{"compound": "Ti19.2Al17O63.8 glass", "method": "r²SCAN+rVV10", "remark": "a learned potential made the glass; this method failed its lab check; its conductivities tend to be low", "harmonic Allen-Feldman heat conductivity at room temperature [W/mK]": 1.32, "thermal diffusivity D at room temperature [mm²/s]": 0.504}
{"compound": "amorphous Zn80Al20 oxide", "method": "r²SCAN+rVV10", "remark": "a learned potential made the glass; this method failed its lab check; its conductivities tend to be low", "harmonic Allen-Feldman heat conductivity at room temperature [W/mK]": 0.741, "thermal diffusivity D at room temperature [mm²/s]": 0.279}
{"compound": "GeTeS glass (atomic ratio Ge:Te:S = 16:34:50)", "method": "r²SCAN+rVV10", "remark": "a learned potential made the glass; this method failed its lab check; its conductivities tend to be low", "harmonic Allen-Feldman heat conductivity at room temperature [W/mK]": 0.152, "thermal diffusivity D at room temperature [mm²/s]": 0.121}
{"compound": "B:H glass (59 at.% B and 41 at.% H, 1.820 g/cc)", "method": "r²SCAN+rVV10", "remark": "a learned potential made the glass; the glass is under strong stress; this method failed its lab check; its conductivities tend to be low", "harmonic Allen-Feldman heat conductivity at room temperature [W/mK]": 0.766, "thermal diffusivity D at room temperature [mm²/s]": 0.321}
{"compound": "Zn36.4Sn5.5Hf3.6O54.5 glass", "method": "r²SCAN+rVV10", "remark": "a learned potential made the glass; this method failed its lab check; its conductivities tend to be low", "harmonic Allen-Feldman heat conductivity at room temperature [W/mK]": 0.785, "thermal diffusivity D at room temperature [mm²/s]": 0.289}
{"compound": "Al30.8Zr7.7O61.5 glass", "method": "r²SCAN+rVV10", "remark": "a learned potential made the glass; this method failed its lab check; its conductivities tend to be low", "harmonic Allen-Feldman heat conductivity at room temperature [W/mK]": 1.32, "thermal diffusivity D at room temperature [mm²/s]": 0.529}
{"compound": "amorphous Nb55Hf45 oxide", "method": "r²SCAN+rVV10", "remark": "a learned potential made the glass; this method failed its lab check; its conductivities tend to be low", "harmonic Allen-Feldman heat conductivity at room temperature [W/mK]": 0.720, "thermal diffusivity D at room temperature [mm²/s]": 0.319}
{"compound": "Si23Y9.6Al2.8O64.6 glass", "method": "r²SCAN+rVV10", "remark": "a learned potential made the glass; this method failed its lab check; its conductivities tend to be low", "harmonic Allen-Feldman heat conductivity at room temperature [W/mK]": 0.749, "thermal diffusivity D at room temperature [mm²/s]": 0.382}